crystal; case; method; remark; result
a free-standing (-111) film of 6 cation layers cut from monoclinic (P21/c) Hf0.5Zr0.5O2; Hf and Zr in alternate planes, bare, doped with 2 Gd for Hf and 1 O vacancy per 44 Å² cell, dopants in the second cation layer; PBEsol on r2SCAN+rVV10 geometries; "not checked against measurements; includes a move of the O vacancy to the surface"; "solution energy (taking up bixbyite Gd2O3 and giving off monoclinic HfO2) 0.178 eV per Gd; change on doping in the vacuum-level step (face near the dopants minus far face) -0.33 eV"
free-standing (100) slab of polar orthorhombic (Pca21) HfO₂ with 6 cation layers; gadolinium substituted for hafnium in the outermost cation layer, 2 Gd and 1 oxygen vacancy per 51 Å² (1×2) cell, bare surfaces, polar axis along c; r2SCAN on r2SCAN+rVV10 geometries; "not checked against measurements; the doped film is only metastable"; "solution energy (taking up bixbyite Gd2O3 and giving off monoclinic HfO2) 0.062 eV per Gd; change on doping in the vacuum-level step (face near the dopants minus far face) -1.01 eV"
freestanding (101)-oriented tetragonal ZrO₂ (P42/nmc) thin film with a thickness of 6 cation layers; bare slab with 2 Gd replacing surface-layer Zr and 1 oxygen vacancy per 45 Å² in-plane cell, indices in the 3.6 × 3.6 × 5.2 Å basis; r2SCAN on r2SCAN+rVV10 geometries; not checked against measurements; "solution energy (taking up bixbyite Gd2O3 and giving off monoclinic ZrO2) -0.732 eV per Gd; change on doping in the vacuum-level step (face near the dopants minus far face) -0.13 eV"